Calculated properties

- Sn$_{3}$Pb$_{3}$STe$_{5}$ (space group Cm), (001) plane strained biaxially by -1.6%: r2SCAN meta-GGA average volume per atom 32.2 A^3/atom
- Ni$_{2}$Ti$_{3}$O$_{8}$ (space group C2/m): r2SCAN meta-GGA average volume per atom 10.6 A^3/atom